Computed values

1. an interstitial O2 molecule in amorphous InGaZnO4 of low density (5.53 g/cm³), at a site beside a void where it rests at charge 0 as a triplet O2 molecule, with O bonded to no metal, and O bonded to no metal, Fermi level at the conduction band minimum, against O2 gas: HSE06 (remark: a learned potential made the glass; not checked against measurements, and a related check on crystals missed; without dispersion; one site in one model) energy required to form the defect in charge state 0 0.04 eV